LaRhSn (P-62m) | r²SCAN | mean atomic volume 23.0 Å^3/atom